Task: estimate the DFT-r2SCAN result for an extra F atom at an interstitial site in an amorphous HfO2 stack between TiN(001) electrodes, O-enriched by 5.2 per nm² (2.5 Å from the electrode's outer plane at interface 1, 8.6×10¹³ per cm²) (remark: one site in one model).
Answer: Bader charge transfer from defect to electrode, in electrons gained by the electrode -0.54, closest-neighbor bond length of the F atom, to Hf 2.06 angstrom and qB(F), the net Bader charge -0.80 e

Q: What does DFT-PBEsol give for Mg on Si's site in a stack of amorphous SiO2 between Mo(110) electrodes with 1.8 more O per nm² (3.2 Å from the electrode's outer plane at interface 1, in the amorphous SiO2, at a site bonded to 4 O, 8.9×10¹³ per cm²) (remark: one site in one model; includes another atom's leaving its site)?
A: The Bader charge transfer from defect to electrode, in electrons gained by the electrode is -1.15 and the qB(Mg), the net Bader charge is 1.73 e.